Calculated properties

Crystal; Space group; System; Theory; Remark; Result
triclinic Sr4Ru4O11; P1, triclinic; -; r2SCAN; may be too low, without LO-TO splitting; maximum phonon frequency 679 1/cm
trigonal SrRhRuO6; P312, trigonal; for T = 300 K; r2SCAN; -; "phonon frequency below which 50% of the heat is carried 68 1/cm; phonon frequency below which 90% of the heat is carried 204 1/cm"